ordered Mo₀.₇₅W₀.₂₅C (space group Cm); GGA-PBEsol; mean distance from W to its 5 nearest neighbours 2.122 Å; mean distance from Mo to its 5 nearest neighbours 2.130 Å